m-hafnium dioxide, S replacing O next to a vacant O site, charge +1, spin 1/2, on the O site with 3 Hf at a mean 2.08 Å and the O site with 3 Hf at a mean 2.08 Å, about C1 symmetry, nucleus: S with 4 Hf at 2.37 to 2.94 Å, part of the defect, 3.82 Å from the atom with the most spin; PBEsol on HSE06 geometries; CQ(³³S) 8.46 MHz; Voronoi atomic spin population ρ 0.077 electrons